| Formula | Case | Theory | Remark | Arrhenius activation energy referenced to the adsorbed state at 250 °C [eV] | Base-10 logarithm of the Arrhenius A factor for reaction from the adsorbed precursor state in s⁻¹ at 250 °C | log10 of the rate constant from the adsorbed state in s⁻¹ at 250 °C | log10 of the back-reaction rate constant in s⁻¹ at 250 °C | log10 of the reaction probability at 250 °C |
|---|---|---|---|---|---|---|---|---|
| chlorinated (-111) surface of monoclinic HfO₂ with terminal and bridging Cl coverages of 2.3 and 6.9 nm⁻², respectively | reaction Cl* + Hf(NMe2)4 → NMe2* + HfCl(NMe2)3 (Hf(NMe2)4 = tetrakis(dimethylamido)hafnium), 1.31 nm² cell, gas at 10 Pa | transition-state theory on r²SCAN+rVV10 | this method missed its lab check on sticking probabilities; a lower path may exist; includes the strain of a crowded layer | 1.47 | 9.7 | -4.5 | -3.6 | -17.8 |